Simulation summary

According to r²SCAN with a full core hole, an O atom (neighbours Ga at 1.86 Å (which has 4 O), Ga at 1.89 Å (4 O), In at 2.17 Å (4 O); 2.4 Å from the defect) at an O vacancy (charge 0; the missing O was bonded to 2 In and 1 Ga; nearest metals In at 1.4 Å, In at 2.3 Å, Ga at 2.4 Å, In at 3.1 Å and Zn at 3.2 Å) in InGaZnO₄ (amorphous, quench rate = 3 K/ps) (broadened by 1 eV, energy scale aligned to the experimental peak of ZnO) (remark: not checked against measurements; a learned potential made the glass) has a peak cross-section of the O K-edge absorption (1st of 3 peaks) of 1.03 Mb, a peak cross-section of the O K-edge absorption (2nd of 3 peaks) of 0.94 Mb and a peak cross-section of the O K-edge absorption (3rd of 3 peaks) of 0.41 Mb.

According to r²SCAN with half a core hole, an O atom (neighbours Ga at 1.92 Å (which has 4 O), Ga at 2.00 Å (4 O), Ga at 2.01 Å (5 O), Ga at 2.34 Å (5 O); 2.07 Å from the defect) at an O vacancy (charge +2; the missing O was bonded to 3 Ga; nearest metals Ga at 1.7 Å, Ga at 2.1 Å, Ga at 2.8 Å, Ga at 3.1 Å and Ga at 3.6 Å) in am-Ga₂O₃ (broadened by 1 eV, energy scale aligned to the experimental peak of ZnO) (remark: not checked against measurements; a learned potential made the glass; includes a lasting rearrangement of the glass) has a peak cross-section of the O K-edge absorption (1st of 2 peaks) of 1.28 Mb and a peak cross-section of the O K-edge absorption (2nd of 2 peaks) of 1.02 Mb.